PBEsol gives In2AlP2As (space group P3m1) (remark: without LO-TO splitting) a maximum zone-center phonon frequency (no LO-TO splitting) of 422 1/cm.
Stillinger-Weber (force field) predicts that Hg3ZnSe4 (space group R3m) (remark: without LO-TO splitting) has a maximum zone-center phonon frequency (no LO-TO splitting) of 311 1/cm.
PBEsol gives beta-silver tetraiodocadmate (space group I-42m) (-2.4% biaxial strain in the (100) plane) (remark: without LO-TO splitting) a maximum zone-center phonon frequency (no LO-TO splitting) of 149 1/cm.
HSE06 gives CsSnGaF6 (space group P1) (remark: doubtful: this method may have relaxed the cell to another structure than the given one; without LO-TO splitting) a maximum zone-center phonon frequency (no LO-TO splitting) of 567 1/cm.
r2SCAN gives AgAl4 (space group I4/mmm) (remark: without LO-TO splitting) a maximum zone-center phonon frequency (no LO-TO splitting) of 343 1/cm.
PBEsol gives CoMnO3 (space group R3) (remark: without LO-TO splitting) a maximum zone-center phonon frequency (no LO-TO splitting) of 630 1/cm.
PBEsol predicts that Li3Sr3P2Sb (space group P-62m) (remark: without LO-TO splitting) has a maximum zone-center phonon frequency (no LO-TO splitting) of 353 1/cm.
PBEsol predicts that CsTaO3 (space group Pm-3m) (remark: without LO-TO splitting) has a maximum zone-center phonon frequency (no LO-TO splitting) of 422 1/cm.
PBEsol gives Ni2PbO4 (space group Fd-3m) (remark: doubtful; without LO-TO splitting) a maximum zone-center phonon frequency (no LO-TO splitting) of 590 1/cm.
PBEsol gives LaAg2GeSi (space group I4mm) (+2.4% biaxial strain in the (001) plane) (remark: without LO-TO splitting) a maximum zone-center phonon frequency (no LO-TO splitting) of 354 1/cm.
MACE-MPA-0 (machine-learned potential) gives D022 VPt3 (space group I4/mmm) (+1% biaxial strain in the (100) plane) (remark: without LO-TO splitting) a maximum zone-center phonon frequency (no LO-TO splitting) of 163 1/cm.
r2SCAN predicts that Ba2WO5 (space group Pnma) (remark: without LO-TO splitting) has a maximum zone-center phonon frequency (no LO-TO splitting) of 842 1/cm.
r2SCAN gives In2GaP2Sb (space group I-4m2) (at 2 GPa) (remark: without LO-TO splitting) a maximum zone-center phonon frequency (no LO-TO splitting) of 327 1/cm.
r2SCAN predicts that In5AsSb4 (space group R3m) (remark: without LO-TO splitting) has a maximum zone-center phonon frequency (no LO-TO splitting) of 207 1/cm.
PET-MAD-S 1.6 (machine-learned potential) gives Zr4TiNb3Ge4 (space group I-42m) (remark: without LO-TO splitting) a maximum zone-center phonon frequency (no LO-TO splitting) of 297 1/cm.
PET-MAD-S 1.6+D3(BJ) (machine-learned potential) gives InTe (indium(II) telluride) (space group R3m) (remark: without LO-TO splitting) a maximum zone-center phonon frequency (no LO-TO splitting) of 207 1/cm.